Task: estimate the r2SCAN+rVV10 result for Mg3NF3 (100) grown on silver gallium sulfide (101).
Answer: W_sep 0.657 J/m^2, minimum atom–atom distance between film and substrate 1.95 Å and interface dipole barrier -1.36 eV

Task: estimate the r2SCAN+rVV10 result for tantalum hemicarbide (0001) grown on iron palladium (101).
Answer: W_sep 4.79 J/m^2, minimum atom–atom distance between film and substrate 2.54 Å and Φ(Ta2C) − Φ(FePd) 0.333 eV

Task: estimate the r2SCAN+rVV10 result for cubic cadmium sulfide (110) grown on germanium (100), coincidence cell 2.
Answer: minimum atom–atom distance between film and substrate 2.29 Å and interface dipole barrier 0.155 eV

Q: What does r2SCAN+rVV10 give for platinum (111) grown on Zr2N2S (0001) (remark: this method failed a lab check: work of separation)?
A: The W_sep is 2.23 J/m^2.

Task: estimate the r2SCAN+rVV10 result for SrCaSn (100) grown on strontium selenide (100).
Answer: W_sep 0.591 J/m^2, minimum atom–atom distance between film and substrate 2.88 Å and interface dipole barrier 0.0874 eV

Task: estimate the r2SCAN+rVV10 with HSE06 band edges result for KErS2 (10-14) deposited on barium stannate (100) (remark: 4f levels left out).
Answer: valence band step from BaSnO3 to KErS2 2.04 eV and conduction band step from BaSnO3 to KErS2 2.65 eV

Task: estimate the r2SCAN+rVV10 result for dititanium carbide (100) grown on tantalum carbide (100).
Answer: W_sep 4.68 J/m^2, minimum atom–atom distance between film and substrate 2.09 Å and Φ(Ti2C) − Φ(TaC) 0.0778 eV

Task: estimate the r2SCAN+rVV10 result for sodium oxide (110) grown on copper gallium sulfide (101), coincidence cell 2.
Answer: W_sep 0.909 J/m^2, minimum atom–atom distance between film and substrate 1.79 Å and interface dipole barrier -1.27 eV

Q: What does DFT-r2SCAN give for Ti6C5 (space group C2/m)?
A: The net magnetic moment μ is 0.00 μB/atom.

Task: estimate the r2SCAN+rVV10 with HSE06 band edges result for Ba5Nb4O15 (0001) contacted by NdZn (111) (remark: this method failed a lab check: a barrier's change between two metals on one substrate; 4f levels left out).
Answer: Schottky barrier Φn 0.503 eV and Schottky barrier Φp 3.60 eV

Task: estimate the DFT-r2SCAN result for the PrPd2Si2 (112) surface (space group I4/mmm).
Answer: WF 4.05 eV

Q: What does r2SCAN+rVV10 with HSE06 band edges give for Fm-3m SrF2(110) on I-42d CuInS2(101), fit 2?
A: The valence band step from CuInS2 to SrF2 is -3.75 eV and the conduction band step from CuInS2 to SrF2 is 4.13 eV.

Q: What does HSE06 with spin–orbit coupling give for Si/Si0.78125Ge0.1875Sn0.03125 on Si(001)?
A: The conduction band step from Si to Si0.78125Ge0.1875Sn0.03125 is 0.0443 eV, the valence band step from Si0.78125Ge0.1875Sn0.03125 to Si is -0.324 eV, the theoretical band gap of Si is 1.12 eV and the theoretical band gap of Si0.78125Ge0.1875Sn0.03125 is 0.843 eV.

Task: estimate the r2SCAN+rVV10 result for TmIn3 (110) grown on silver aluminum selenide (101) (remark: this method failed a lab check: work of separation).
Answer: W_sep 1.47 J/m^2

Task: estimate the r2SCAN+rVV10 result for ZrSe3 on Bi2Te2S.
Answer: E_bind 15.0 meV/Å², interlayer separation 3.59 Å and interfacial dipole step ΔV -0.0265 eV

Task: estimate the r2SCAN+rVV10 result for I-4 Ni3P(101) on Pnma ScAlO3(110).
Answer: minimum atom–atom distance between film and substrate 1.64 Å and interface dipole barrier 1.40 eV

Q: What does r2SCAN+rVV10 give for Im-3m Li(100) on P4/nmm HfSiS(001)?
A: The W_sep is 1.12 J/m^2, the minimum atom–atom distance between film and substrate is 2.45 Å and the Φ(Li) − Φ(HfSiS) is -1.70 eV.

Task: estimate the DFT-HSE06 result for Ba2GeTe2Se2 (space group P2_1/m).
Answer: theoretical bandgap energy 1.55 eV

Q: What does r2SCAN+rVV10 give for Pm-3m VTc(110) on P2/c ScTaO4(010), fit 3?
A: The minimum atom–atom distance between film and substrate is 1.90 Å and the interface dipole barrier is 1.15 eV.

Q: What does r2SCAN+rVV10 with HSE06 band edges give for I4/mcm CuAl2(101) on Cmce Ba5Sb4(001) (remark: this method failed a lab check: a barrier's change between two metals on one substrate)?
A: The Schottky barrier Φn is 0.334 eV and the Schottky barrier Φp is 0.380 eV.

Task: estimate the r2SCAN+rVV10 with HSE06 band edges result for R-3m AgScO2(01-12) on Fd-3m Si(110).
Answer: valence band step from Si to AgScO2 -2.13 eV and conduction band step from Si to AgScO2 0.275 eV

Task: estimate the r2SCAN+rVV10 result for TbMg (100) grown on silver (100).
Answer: W_sep 2.18 J/m^2, minimum atom–atom distance between film and substrate 2.76 Å and Φ(TbMg) − Φ(Ag) -1.39 eV

Task: estimate the r2SCAN+rVV10 result for P-6m2 WC(10-10) on P-4m2 AlInAs2(112) [zincblende (110)] (remark: this method failed a lab check: work of separation).
Answer: W_sep 1.79 J/m^2

Task: estimate the r2SCAN+rVV10 result for hexagonal lanthanum (0001) grown on ruthenium dioxide (100), coincidence cell 4.
Answer: W_sep 5.78 J/m^2, minimum atom–atom distance between film and substrate 2.12 Å and Φ(La) − Φ(RuO2) -2.35 eV

Q: What does r2SCAN+rVV10 give for a bilayer with MoSi2N4 on top of gallium selenide?
A: The E_bind is 15.9 meV/Å², the interlayer separation is 3.44 Å and the interfacial dipole step ΔV is -0.0995 eV.

Task: estimate the r2SCAN+rVV10 result for F-43m GaAs(110) on Pnma ScAlO3(100).
Answer: W_sep 0.585 J/m^2, minimum atom–atom distance between film and substrate 1.96 Å and interface dipole barrier 0.750 eV

Task: estimate the DFT-r2SCAN result for Sc4ZrO (space group C2/c) (remark: the crystal is unstable).
Answer: energy released on reaction with solid magnesium 0.34 eV per Mg atom

Task: estimate the HSE06 with spin–orbit coupling result for In0.375Al0.625N/Al0.125Ga0.875N on GaN(0001).
Answer: conduction band step from In0.375Al0.625N to Al0.125Ga0.875N 0.550 eV and theoretical band gap of Al0.125Ga0.875N 3.47 eV

Q: What does r2SCAN+rVV10 with HSE06 band edges give for tungsten diselenide (0001) deposited on rubidium oxide (111)?
A: The valence band step from Rb2O to WSe2 is -0.0902 eV and the conduction band step from Rb2O to WSe2 is -1.42 eV.

Task: estimate the r2SCAN+rVV10 result for silicon carbide (110) (F-43m) grown on chromia (01-12).
Answer: W_sep 1.67 J/m^2, minimum atom–atom distance between film and substrate 1.57 Å and interface dipole barrier 1.58 eV

Q: What does r2SCAN+rVV10 give for aluminum phosphide (110) grown on Lu2WO6 (001)?
A: The W_sep is 2.05 J/m^2, the minimum atom–atom distance between film and substrate is 1.77 Å and the interface dipole barrier is 1.24 eV.

Task: estimate the r2SCAN+rVV10 result for silver (100) grown on magnesium tantalate (100).
Answer: minimum atom–atom distance between film and substrate 2.34 Å and interface dipole barrier -0.574 eV